Calculated properties

PET-OMat-S (machine-learned potential) run on In₄RhSc₅ (P4/mmm), (110) surface plane, 8.9 Å thick layer finished: specific surface energy = 1.0 J/m²
PET-OMat-S (machine-learned potential) run on BiCsSTe (R3m), (112̄0) surface plane, 10.9 Å thick layer finished: specific surface energy = 0.2 J/m²
PBEsol run on Zr6Fe7 (R-3m), (10-11) surface, 12.7 Å film finished: specific surface energy = 2.4 J/m²
r2SCAN run on BiAu₂Sr₂ (Cmmm), (110) surface plane, 13.5 Å thick layer finished: specific surface energy = 0.9 J/m²
HSE06 run on Cd₂OS (Cmc2₁), (110) surface plane, 7.0 Å thick layer (remark: doubtful: the cells may differ in a second way, such as a distortion that only some of them made, so their differences needn't come from the stated change) finished: specific surface energy = 0.3 J/m²
rev-vdW-DF2 run on Cu₂Ta (P6/mmm), (112̄0) surface plane, 6.3 Å thick layer (remark: doubtful: it includes the strain energy of another functional's geometry) finished: specific surface energy = 2.4 J/m²
r2SCAN+D3(BJ) run on Sn₄AgRh₂ (R3̄m), (101̄1) surface plane, 3.6 Å thick layer finished: specific surface energy = 1.1 J/m²
PBEsol run on Fe₂NdSi₂ (I4/mmm), (101) surface plane, 3.7 Å thick layer finished: specific surface energy = 2.3 J/m²
LDA run on UAs₂ (Pnma), (010) surface plane, 7.6 Å thick layer (remark: doubtful: it includes the strain energy of another functional's geometry) finished: specific surface energy = 1.4 J/m²
HSE12s run on ordered MgSe₀.₈Te₀.₂ (I4̄m2), (100) surface plane, 8.6 Å thick layer (remark: doubtful: it includes the strain energy of another functional's geometry) finished: specific surface energy = 0.4 J/m²
HSE06 run on NiCaO₃ (I4/mcm), (100) surface plane, 7.6 Å thick layer (remark: doubtful: it includes the strain energy of another functional's geometry) finished: specific surface energy = 0.8 J/m²
HSE06 run on Mg3RhCu2 (P-3m1), (10-10) surface, 15.2 Å film (remark: doubtful: it includes the strain energy of another functional's geometry) finished: specific surface energy = 1.2 J/m²
r2SCAN run on NiFe₄Mn₂ (R3̄m), (112̄0) surface plane, 4.8 Å thick layer (remark: doubtful) finished: specific surface energy = 0.4 J/m²
SevenNet-0 (machine-learned potential) run on Mo₆Ta (I4/mmm), (100) surface plane, 7.9 Å thick layer finished: specific surface energy = 3.0 J/m²
r2SCAN run on Zn₄Rh₂Mg₃ (C2/m), (100) surface plane, 12.5 Å thick layer finished: specific surface energy = 1.5 J/m²
r2SCAN run on SnSr₄P (P4/mmm), (101) surface plane, 13.1 Å thick layer finished: specific surface energy = 0.4 J/m²
r2SCAN run on CrKS₂ (P3̄m1), (112̄0) surface plane, 5.4 Å thick layer finished: specific surface energy = 0.8 J/m²
r2SCAN run on Fe3Pt (R-3m), (0001) surface, 4.3 Å film (remark: doubtful: it includes the strain energy of another functional's geometry) finished: specific surface energy = 2.3 J/m²
PET-MAD-S 1.6 (machine-learned potential) run on In₂Mg₆N (Fm3̄m), (111) surface plane, 5.1 Å thick layer finished: specific surface energy = 0.6 J/m²
r2SCAN+D3(BJ) run on BaZnO2 (Pna21), (100) surface, 9.5 Å film finished: specific surface energy = 0.7 J/m²
r2SCAN run on BeRbCl₃ (Cmc2₁), (010) surface plane, 13.7 Å thick layer finished: specific surface energy = 0.1 J/m²
r2SCAN+D3(BJ) run on MgBa₅ (C2/m), (100) surface plane, 20.5 Å thick layer finished: specific surface energy = 0.4 J/m²
r2SCAN run on Ta3Ru4Al (P4/mmm), (110) surface, 6.5 Å film finished: specific surface energy = 2.5 J/m²
LDA run on scheelite HfGeO₄, (101) surface plane, 13.2 Å thick layer (remark: doubtful: it includes the strain energy of another functional's geometry) finished: specific surface energy = 2.0 J/m²
PBEsol run on UBC (Cmcm), (100) surface plane, 5.4 Å thick layer finished: specific surface energy = 3.0 J/m²
r2SCAN run on InCu₂Sc₂ (P4/mbm), (100) surface plane, 3.6 Å thick layer finished: specific surface energy = 1.5 J/m²
PBEsol run on CuAgF₆ (R3̄), (112̄0) surface plane, 10.5 Å thick layer finished: specific surface energy = 0.5 J/m²
MACE-MPA-0 (machine-learned potential) run on YB₆ (Pm3̄m), (110) surface plane, 8.6 Å thick layer finished: specific surface energy = 2.2 J/m²
vdW-DF3-opt1 run on MoN2 (P-6m2), (11-20) surface, 14.4 Å film (remark: doubtful: it includes the strain energy of another functional's geometry) finished: specific surface energy = 3.5 J/m²
HSE06 run on ZnSe (Pmmn), (010) surface plane, 12.3 Å thick layer finished: specific surface energy = 0.2 J/m²; vs lab value: ZnSe (F-43m): surface energy = 0.6 J/m² ((110) face, fracture energy, fracture experiments)
HISS run on Cu₂Ag₇ (R3̄), (101̄1) surface plane, 8.3 Å thick layer (remark: doubtful: it includes the strain energy of another functional's geometry) finished: specific surface energy = 1.0 J/m²
PBEsol run on ordered Ta₀.₅Nb₀.₅W (Fm3̄m), (110) surface plane, 9.1 Å thick layer finished: specific surface energy = 3.1 J/m²